DFT results

At the DFT-PBEsol level, RbHgF (P4/nmm) shows a formation energy of -1.68 eV/atom.
According to hybrid DFT (HSE06), Al8AsN7 (F-43m) has a conduction-band effective mass of 0.29 m₀.